DFT results

At the PBEsol level, VMo8 (I4/mmm) (+1.6% biaxial strain in the (001) plane) shows a density of states within about 0.2 eV of the Fermi level of 0.575 states/eV per atom, an energy relative to the unstrained cell of 11.74 meV/atom and a mean in-plane stress, positive in tension of 7.888 GPa. According to MACE-MPA-0 (machine-learned potential), ZrRuCoAl (#216) has a bulk modulus of 182 GPa. According to N12, Ca2Ni6GaC (R-3m) (remark: doubtful: it includes the strain energy of another functional's geometry) has a formation energy of -0.2 eV per atom. At the PBEsol+DMFT level, Co4Pd3Pt2 (#12) shows a largest lasting moment of a d shell in the paramagnet of 1.569 μB, a largest instantaneous moment of a d shell of 1.885 μB and a mass enhancement of the quasiparticles of 3.707. At the r2SCAN level, Sr3Ga2Cu2O5Se2 (#139) (remark: doubtful: the gap is so narrow that the bands may be inverted) shows a mean electron effective mass of 0.16 electron masses. According to r2SCAN, Co2Ni2IrAl5 (P2/m) has a volume of 12 Å³ per atom. According to PBEsol, La2FePdGe4 (#38) (opposite spins on successive (100) layers) has a density of states within about 0.4 eV of the Fermi level of 0.673 states/eV per atom, a largest spin moment on one atom of 1.198 μB and an energy relative to the ferromagnetic start of -27.80 meV per Fe atom. According to HSE06, Co2NiGe (P4/mmm) has a density of states within about 0.2 eV of the Fermi level of 0.287 states/eV per atom, a spin polarisation near the Fermi level of -12.11 % and a largest spin moment on one atom of 2.226 μB. At the HSE06+D3(BJ) level, Nb2VReS8 (#44) shows a calculated band gap of 0.0 eV. According to PBEsol+DMFT, TiSi2-type RuAl2 has a largest lasting moment of a d shell in the paramagnet of 0.000 μB and a largest instantaneous moment of a d shell of 1.404 μB. According to HSE06, LiLa2AuO2Se2 (#115) has a calculated band gap of 2.2 eV. At the vdW-DF3-opt1 level, TcPt3O6 (#65) (biaxial ε_∥ = -3%, (010) plane) shows a density of states within about 0.2 eV of the Fermi level of 0.501 states/eV per atom, an energy relative to the unstrained cell of 20.09 meV/atom and a mean in-plane stress, positive in tension of -8.620 GPa. According to LDA+SOC, Ta2Mn3Al (#123) (biaxial ε_∥ = -2.4%, (110) plane) has a calculated band gap of 0.0 eV. According to WC, Ti3NbC2N2 (#166) (under 6 GPa) has a density of states within about 0.2 eV of the Fermi level of 0.365 states/eV per atom. At the MS2 level, ScAu2Ga7 (I4/mmm) (remark: doubtful: it includes the strain energy of another functional's geometry) shows a formation energy of -0.3 eV per atom. At the HSE06 level, AgMnSi (#129) shows a calculated band gap of 0.0 eV. According to PBEsol, V8N (#136) has a density of states within about 0.4 eV of the Fermi level of 1.029 states/eV per atom, a shear modulus (Hill average) of 71.03 GPa, a Young's modulus (Hill average) of 192.2 GPa, an elastic constant C11 of 309.6 GPa, an elastic constant C12 of 187.2 GPa and an elastic constant C13 of 154.1 GPa. According to MACE-MPA-0 (machine-learned potential), CaCoS2O8 (C2/m) (+0.5% uniaxial strain along [100]) has an energy relative to the unstrained cell of 0.073 meV/atom and a uniaxial stress, positive in tension of 0.366 GPa. At the GW (G₀W₀@r2SCAN) level, C4H10N12O8 (#15) (under 6 GPa) shows a calculated smallest direct gap of 5.958 eV. According to HSE06, Fe5Co2Pt (#160) has a net magnetic moment of 2.5 μB per atom. According to PBEsol, β-PbO2 (P42/mnm) (+3% biaxial strain in the (001) plane, other dimensions held) has a reflectance at 589 nm of 22.89 %, a refractive index at 589 nm of 2.579, an extinction coefficient at 589 nm of 0.754, a refractive index at 193 nm of 2.075 and an extinction coefficient at 193 nm of 0.968. Experimentally, unstrained PbO2 (plattnerite, P42/mnm) has a refractive index of 2.3 (at 671 nm, nearly opaque, no birefringence seen). According to r2SCAN+rVV10, Ni2Cu7 (Immm) has a density of states within about 0.2 eV of the Fermi level of 0.630 states/eV per atom. According to r2SCAN, In2Si2O7 (#227) (+2% (001) biaxial strain, out-of-plane dimension fixed) has a calculated band gap of 2.3 eV. At the DSH level, LiLu2NbO6 (P21/c) shows a calculated band gap of 6.6 eV.